Relaxed structures from a DFT study of the reaction SiH3CH3* → CH3* + SiH3* on Ru/Si-terminated CsCl-type RuSi(110) precovered with 8.2 CH3 per nm²

They can include metastable forms and reference structures, such as a clean host or a free molecule. Learned potentials proposed many of the starting structures, and made any amorphous part.

A slab (C8H24Ru32Si32), relaxed in rev-vdW-DF2 with the first 32 atoms held:
96
Lattice="10.1525 0 0 -3.3842 9.5719 0 0 0 22.5" pbc="T T F"
Ru 0.846 1.196 6
Si 3.384 1.196 6
Ru 5.922 1.196 6
Si 8.46 1.196 6
Si 0 3.59 6
Ru 2.538 3.59 6
Si 5.076 3.59 6
Ru 7.614 3.59 6
Ru -0.846 5.982 6
Si 1.692 5.982 6
Ru 4.23 5.982 6
Si 6.768 5.982 6
Si -1.692 8.375 6
Ru 0.846 8.375 6
Si 3.384 8.375 6
Ru 5.922 8.375 6
Si 0 0 8.072
Ru 2.538 0 8.072
Si 5.076 0 8.072
Ru 7.614 0 8.072
Ru -0.846 2.393 8.072
Si 1.692 2.393 8.072
Ru 4.23 2.393 8.072
Si 6.768 2.393 8.072
Si -1.692 4.786 8.072
Ru 0.846 4.786 8.072
Si 3.384 4.786 8.072
Ru 5.922 4.786 8.072
Ru -2.538 7.179 8.072
Si 0 7.179 8.072
Ru 2.538 7.179 8.072
Si 5.076 7.179 8.072
Ru 0.862 1.175 10.02
Ru 2.545 3.6 10.048
Ru 4.207 6.026 10.048
Ru 5.909 8.365 10.032
Ru 5.848 1.198 10.054
Ru 7.613 3.545 10.104
Ru -0.815 5.929 10.079
Si 6.737 5.965 10.148
Ru 0.826 8.346 10.078
Si 8.507 1.194 10.168
Si 5.027 3.599 10.229
Si -1.734 8.394 10.185
Si 3.384 8.384 10.16
Si 3.33 1.24 10.289
Si 0.072 3.549 10.262
Si 1.728 5.926 10.286
Ru 7.602 0.046 12.042
Si 5.067 0.008 12.132
Ru -0.743 2.289 12.137
Ru 5.896 4.785 12.107
Si 8.434 4.807 12.141
Si 0.026 7.185 12.136
Si 5.074 7.16 12.145
Ru 7.567 7.151 12.06
Ru 2.578 7.272 12.205
Ru -0.884 9.453 12.222
Ru 4.249 2.37 12.284
Ru 0.801 4.821 12.288
Si 6.812 2.44 12.475
Si -3.372 9.546 12.778
Si 3.359 4.745 13.018
Si 1.69 2.438 13.081
H 8.842 2.43 14.145
C 7.714 2.47 14.206
C 2.613 7.799 14.349
C -0.795 8.827 14.339
C 4.67 1.963 14.41
C 0.267 5.197 14.405
H 5.229 1.038 14.592
H -0.249 6.149 14.583
H -1.32 7.888 14.569
H 2.426 8.848 14.613
C 6.212 9.219 14.598
H 7.491 3.411 14.733
H 0.242 8.733 14.677
H 5.108 9.188 14.651
H 7.435 1.612 14.832
H 5.248 2.785 14.841
H -0.385 4.4 14.779
H 1.839 7.19 14.828
H 3.594 7.541 14.757
H 2.095 0.038 14.913
H 3.72 1.871 14.938
C 3.811 4.99 14.872
H 4.79 5.501 14.918
H 6.573 8.238 14.943
C 1.47 2.451 14.998
H 1.19 5.198 14.99
H 0.403 2.532 15.242
H 9.943 0.421 15.297
H 1.958 3.332 15.433
H 3.917 4.037 15.396
H 3.093 5.607 15.424
H 1.86 1.577 15.531
